Calculated properties

At the r2SCAN level, Sn3STe2 [Cm] shows a hole effective mass (harmonic mean over directions) of 0.090 m0.
At the r2SCAN level, monoclinic K2ThCl4IBr [Cm] (remark: doubtful) shows an electron effective mass of 8.71 m0.
According to PBEsol, ZnCd2STe2 [C222] has an average volume per atom of 25.6 Å^3/atom.
According to r2SCAN, FeIr3 [R-3m] (remark: doubtful: two programs disagree under PBEsol) has a net magnetic moment μ of 0.92 μB/atom.
At the PBEsol level, tetragonal Mg2CdZnTe4 [P-4m2] (under 3 GPa) (remark: without LO-TO splitting) shows a highest phonon wavenumber at q = 0 (without LO–TO splitting) of 309 1/cm.
At the WC level, trigonal TlGeSbCl6 [P312] shows a hole effective mass (harmonic mean over directions) of 0.626 m0.
According to r²SCANh, trigonal CsScCdF6 [P312] has an average volume per atom of 20.4 Å^3/atom.
At the LDA level, Ga2InAs3 [P3m1] shows a calculated band gap of 0.00 eV.
According to rev-vdW-DF2, ScInO3 [Pmn21] (remark: doubtful) has a hole effective mass (harmonic mean over directions) of 1.857 m0.
According to PBEsol, ScInSSe [R3m] has a C44 of 19.30 GPa, a Poisson's ratio (Voigt–Reuss–Hill average) of 0.265, a longitudinal acoustic velocity (polycrystalline average) of 3.992 km s⁻¹, a shear sound speed (polycrystalline) of 2.259 km s⁻¹ and a θD^el of 263.2 K.
According to PET-OMAD-S (machine-learned potential), orthorhombic GaAlB2N4 [Amm2] (+0.8% equibiaxial strain in (001)) has an isotropic average of the lattice thermal conductivity tensor at 300 K of 58.46 W/mK and a mean phonon thermal conductivity κph at 300 K, excluding phonon-isotope scattering of 61.43 W/mK.
At the PBEsol level, hexagonal KCuS [P-6m2] shows a calculated Eg^dir of 0.516 eV.
According to PBEsol, rhombohedral Y3ScC2 [R-3m] has an average volume per atom of 21.1 Å^3/atom.
At the PET-OMat-S (machine-learned potential) level, hexagonal HfAg2 [P6/mmm] shows a K0 of 103 GPa.
At the PBEsol level, rhombohedral RbBiTe2 [R-3m] shows a calculated Eg^dir of 1.225 eV.
According to EAM (force field), tetragonal Ag5AuCu2 [I4/mmm] has a K0 of 122 GPa.
According to HSE06, monoclinic InGaAlBSb4 [Pm] (remark: doubtful: it includes the strain energy of another functional's geometry) has an E_form of 0.06 eV per atom.
According to PET-MAD-S 1.6 (machine-learned potential), rhombohedral RbLi2SbBr6 [R-3] (-1.6% equibiaxial strain in (0001)) has a strain energy of 1.950 meV/atom and an average in-plane stress (tensile positive) of -0.576 GPa.
According to SevenNet-0 (machine-learned potential), CaIn3Zn [I4mm] has an E_form of -0.25 eV per atom.
At the PBEsol level, trigonal BeCd2SSe2 [P3m1] (remark: without LO-TO splitting) shows a highest phonon wavenumber at q = 0 (without LO–TO splitting) of 352 1/cm.
At the r2SCAN level, trigonal GeSi5C5Sn [P3m1] (under 20 GPa) shows a D(E) averaged from about 0.4 eV below to about 0.4 eV above EF of 0.106 states/eV per atom.
According to SG4, trigonal Ag2SnF6 [P-31m] (remark: without LO-TO splitting) has a highest phonon wavenumber at q = 0 (without LO–TO splitting) of 523 1/cm.
According to r2SCAN, monoclinic RbLiZnS2 [C2/c] has a d_min(Zn–first shell) of 2.355 angstrom and a maximum first-shell Zn–neighbour separation r_max of 2.383 angstrom.
At the PBEsol level, Al4N3P [Cm] (+2.25% shear strain between [010] and [100]) shows a calculated band gap of 0.23 eV.
At the HSE06 level, Zr3InB [Pm-3m] shows an average volume per atom of 20.0 Å^3/atom.
At the r2SCAN level, tetragonal Mg2SiO4 [I-42d] shows a static dielectric constant ε0 of 9.3. In the lab, Mg2SiO4 (forsterite, Pnma) shows a static permittivity of 6.22 (298 K, at 1 MHz).
At the PBEsol level, monoclinic Cs3RbAu2P2 [Pm] (-1.5% equibiaxial strain in (001)) (remark: without LO-TO splitting) shows a highest phonon wavenumber at q = 0 (without LO–TO splitting) of 307 1/cm.
According to vdW-DF3-opt1, orthorhombic Ca2Mg2AsSe2Cl [Imm2] has an average volume per atom of 23.0 Å^3/atom.
At the HISS level, rhombohedral RuCo2Ni2 [R-3m] ((0001) in-plane biaxial strain of +1.6%, no out-of-plane cell relaxation) shows a D(E) averaged from about 0.2 eV below to about 0.2 eV above EF of 0.410 states/eV per atom, a spin polarisation near the Fermi level of -39.44 % and a largest local spin magnetic moment μ_spin of 1.869 Bohr magnetons.
At the LAK level, Li2MgCd [Fm-3m] shows a D(E) averaged from about 0.2 eV below to about 0.2 eV above EF of 0.338 states/eV per atom and an avg. Fermi velocity vF of 10.47 10⁵ m/s.
According to vdW-DF3-opt1, monoclinic CaMgC2N4 [P2/m] has a mixing energy relative to MgCN2 and CaCN2 in the R-3m structure of 23.04 meV/atom.
At the LDA level, hexagonal Cd3SeC3 [P-6m2] shows an average volume per atom of 15.5 Å^3/atom.